r2SCAN predicts that H in an interstitial position in UPt2Si2 (uranium platinum silicide) [P4/nmm, #129] has a single-atom hydrogen binding energy in the host of -0.49 eV, an effective volume of one added hydrogen atom of 2.6 Å³ and a change in total cell magnetisation on addition of one hydrogen atom of 0.05 μB. PBE gives the Ac-Ru compound AcRu2 [P6_3/mmc, #194] a volumetric mass density of 11.74 g/cm³, an E_coh per atom of 5.66 eV/atom and a density of states at the Fermi energy of 1.13 per eV per atom. the learned potential PET-MAD gives thorium triselenide [P2_1/m, #11] a machine-learned force field energy relative to decomposition products of other compositions of 10 meV per atom and a MLIP pressure at the DFT cell of 2.3 GPa. PBE predicts that BaAu [I41/amd] has a volumetric mass density of 8.06 g/cm³, an E_coh per atom of 3.19 eV/atom and a density of states at the Fermi energy of 0.82 per eV per atom. r2SCAN predicts that NaCl-type rhodium monohydride has an E_form of 0.05 eV/atom. RPBE predicts that the (0001) surface plane of CaTc3Co3P4 (calcium technetium cobalt phosphide) [P-6m2, #187] has a RPBE activation energy for N2 dissociation from the gas phase of 0.14 eV, a dissociation barrier of adsorbed N2 (RPBE) of 0.71 eV, a DFT-RPBE adsorption energy E_ad of molecularly adsorbed N2 of -1.39 eV and a RPBE energy of N2 fragments coadsorbed on neighboring sites of -2.10 eV. r2SCAN predicts that RaSrNi2Si2 (radium strontium nickel silicide) [Pmc2_1, #26] has a volumetric mass density of 5.59 g/cm³, an energy relative to the most stable decomposition products of 26 meV per atom, an E_coh per atom of 4.11 eV/atom and a density of states at the Fermi energy of 0.61 per eV per atom. r2SCAN predicts that Mg2HfTa6O11 (magnesium hafnium tantalum oxide) [P-3m1, #164] has an E_form of -2.64 eV/atom. r2SCAN+rVV10 gives the (11-1) surface of WSiO5 [Cc] (remark: may be polar) a surface formation energy of 0.87 J m⁻². HSE (33% exact exchange) defect energies in mass action predicts that Na-doped (10^17 cm⁻³) CdTe alloyed with 8% MgTe and grown at 800 °C with an anion share of 0.65 has a log₁₀(p/cm⁻³) of 16.79, a log10 of the solubility limit in cm⁻³ of 19.34 and a supersaturation Δμ of -0.492 eV. r2SCAN gives Sr3EuRhO6 (strontium europium rhodium oxide) [R-3c, #167] a net magnetization of 0.00 μB/atom. r2SCAN predicts that K4MgCdO4 (potassium magnesium cadmium oxide) [C2, #5] has a calculated smallest direct gap of 2.49 eV.